First-principles data

Q: What does r²SCAN+rVV10 give for a surface Hf atom (bonded to 6 O, and to Cl of the adsorbate; 1.6 Å below the adsorbate-free surface's top heavy atom; one of 2 alike) beside reacted SOCl2 (split into ClOS (on Hf and O) and Cl (on Hf)) on HfO2(-111) (monoclinic, hydroxylated, 2.3 terminal OH nm⁻² + 2.3 bridging OH nm⁻²) (surface coverage 0.76 nm⁻²) (remark: other products may be lower)?
A: The Hf-O bond length (min) is 2.05 Å, the distance from Hf to its farthest bonded O neighbor is 2.21 Å and the d(Hf–Cl_ads) is 2.72 Å.

Task: estimate the r²SCAN+rVV10 result for a Hf atom (bonded to 4 O, and to O of the surface) of intact adsorbed Hf(OMe)4 on non-crystalline SiO2 carrying 4.1 Si-CH3 terminations per nm² of surface (surface coverage 0.69 nm⁻²) (remark: one small patch, and a learned potential made the glass).
Answer: Hf-O bond length (min) 1.91 Å, distance from Hf to its farthest bonded O neighbor 2.14 Å, Hf–O bond length to the surface 2.20 Å and height h above the top non-H atom of the adsorbate-free slab -1.0 Å